First-principles data

hydroxylated (-111) surface of monoclinic HfO2 with 2.3 terminal and 2.3 bridging OH groups per nm², C atom (in C12H30N4W; bonded to N and 3 C; C-N 1.51 Å, C-C 1.53 to 1.54 Å) of reacted W(NtBu)2(NMe2)2 (turned into C12H31N4OW (with OH from the slab, on Hf and O)), coverage 0.57 per nm² by r²SCAN ΔSCF on r²SCAN+rVV10 geometries (remark: not checked against measurements; other products may be lower) → core-level C 1s binding-energy shift (relative to C bonded to N and 3 C in gaseous W(NtBu)2(NMe2)2) -0.43 eV, initial-state part of the C 1s shift (relative to C bonded to N and 3 C in gaseous W(NtBu)2(NMe2)2) 0.58 eV, final-state (screening) part of the C 1s shift (relative to C bonded to N and 3 C in gaseous W(NtBu)2(NMe2)2) -1.01 eV
(101) face of alpha-cristobalite SiO2 carrying 4.9 hydroxyls per square nanometre as single silanols, C atom (in C4H10GaO3; bonded to 2 H, C and Ga; one of 2 alike) of the adsorbed product of the step O-GaEt2* + O3 → O-GaEt(CH2CH2-OOOH)* (earlier: GaEt3 binds at O-H and loses Et as C2H6), coverage 0.61 per nm² by HSE06 ΔSCF on r²SCAN+rVV10 geometries (remark: not checked against measurements; the product may have lower forms) → core-level C 1s binding-energy shift (relative to C bonded to 2 H, C and Ga in gaseous GaEt3) -0.08 eV